Simulation summary

BiAsTe₃ in R3̄m, random alloy by HSE → separation between the VBM and the conduction-band edge close to wave vector (0, 0.1, 1.18) 0.98 eV
Sb₀.₇₃₃As₁.₂₆₇Te₃ in R3̄m, random alloy by HSE → separation between the VBM and the conduction-band edge close to wave vector (0.13, 0.13, 0) 0.70 eV, Eg to the CB edge at the BZ-boundary k-point (0.5, 0, 0.5) 0.76 eV, separation between the VBM and the conduction-band edge close to wave vector (0.07, 0.07, 0) 0.82 eV, Eg to the CB edge at the BZ-boundary k-point (0, 0.5, 1) 0.86 eV
SnTe₀.₁S₀.₉ in Pnma, random alloy by HSE → gap from the valence-band maximum to the Γ-point conduction-band edge 1.37 eV
SnSe0.75Te0.25 in Pnma, random alloy by HSE → gap from the valence-band maximum to the Γ-point conduction-band edge 1.07 eV, separation between the VBM and the conduction-band edge close to wave vector (0, 0, 0.37) 1.38 eV